DFT results

formula; space group; case; functional; d_min(H-N) [angstrom]; distance from H to the nearest occupied ideal N lattice site [angstrom]; shortest H–V_Mo distance [angstrom]
MoN; Pnma; H at a vacancy trap on the Mo sublattice, H coordinated by 1 N; DFT-r2SCAN; 1.04; 1.06; 1.1